First-principles data

We ran r²SCAN+rVV10 on orthorhombic Ba<sub>3</sub>SiP<sub>3</sub> in Cmce and found that its formation energy per atom is -1.06 eV per atom.
We ran r2SCAN meta-GGA on Y5Ag4Ga in P4/mmm and found that its formation energy per atom is -0.39 eV per atom.
When trigonal HgInI in P3m1 is calculated with r²SCAN+rVV10, the formation energy per atom is -0.29 eV per atom.
We ran r2SCAN meta-GGA on monoclinic MgPt<sub>3</sub>B in C2 and found that its formation energy per atom is -0.60 eV per atom.
When KNa2Sn2Br7 in Imm2 is calculated with r²SCAN+rVV10, the formation energy per atom is -1.30 eV per atom.
When triclinic C<sub>18</sub>H<sub>15</sub>FN<sub>2</sub>O<sub>2</sub> in P-1 is calculated with r²SCAN+rVV10, the formation energy per atom is -0.15 eV per atom.
We ran r2SCAN meta-GGA on tetragonal HfTiFe<sub>2</sub>Rh<sub>2</sub>Al<sub>2</sub> in P-4m2 and found that its formation energy per atom is -0.69 eV per atom.
When monoclinic Na<sub>3</sub>PtO<sub>4</sub> in P2/c is calculated with r2SCAN meta-GGA, the formation energy per atom is -1.29 eV per atom.
We ran r2SCAN meta-GGA on tetragonal VNi<sub>5</sub>Zn<sub>2</sub> in I4/mmm and found that its formation energy per atom is -0.23 eV per atom.
When cubic Y<sub>2</sub>PdAl in Fm-3m is calculated with r2SCAN meta-GGA, the formation energy per atom is -0.61 eV per atom.
When orthorhombic BiCr<sub>2</sub>SbO<sub>8</sub> in Cmmm is calculated with r²SCAN+U, the formation energy per atom is -1.77 eV per atom.
When tetragonal MgZr<sub>2</sub>Au<sub>2</sub> in P4/mbm is calculated with r2SCAN meta-GGA, the formation energy per atom is -0.53 eV per atom.
When tetragonal Ba<sub>2</sub>AuIn<sub>3</sub>Al<sub>4</sub> in P-4m2 is calculated with r2SCAN meta-GGA, the formation energy per atom is -0.42 eV per atom.
We ran r2SCAN meta-GGA on monoclinic Ca<sub>2</sub>Ag<sub>2</sub>Ge in C2/c and found that its formation energy per atom is -0.42 eV per atom.
We ran r²SCAN+U+rVV10 on rhombohedral K<sub>3</sub>AgMnCl<sub>6</sub> in R-3c and found that its formation energy per atom is -1.80 eV per atom.
We ran r²SCAN+rVV10 on monoclinic RbLaSiSe<sub>4</sub> in P2<sub>1</sub> and found that its formation energy per atom is -1.51 eV per atom.
We ran r2SCAN meta-GGA on orthorhombic Tm<sub>3</sub>Mg<sub>2</sub>Al<sub>2</sub> in Cmmm and found that its formation energy per atom is -0.28 eV per atom.
When HfAu4Al2 in R-3m is calculated with r2SCAN meta-GGA, the formation energy per atom is -0.42 eV per atom.
We ran r2SCAN meta-GGA on Ca2HfTiN4 in P2/m and found that its formation energy per atom is -1.69 eV per atom.
When NH4InBr4 in I41/a is calculated with r²SCAN+rVV10, the formation energy per atom is -0.76 eV per atom.
When tetragonal MgCdGeCl<sub>6</sub> in P4<sub>2</sub>nm is calculated with r²SCAN+rVV10, the formation energy per atom is -1.49 eV per atom.
We ran r²SCAN+rVV10 on orthorhombic C<sub>5</sub>H<sub>5</sub>BrClN in Pca2<sub>1</sub> and found that its formation energy per atom is -0.12 eV per atom.
When orthorhombic Pm(SO<sub>4</sub>)F in Pnma is calculated with r2SCAN meta-GGA, the formation energy per atom is -2.73 eV per atom.
We ran r2SCAN meta-GGA on monoclinic La<sub>2</sub>V<sub>3</sub>Si<sub>4</sub> in P2<sub>1</sub>/c and found that its formation energy per atom is -0.51 eV per atom.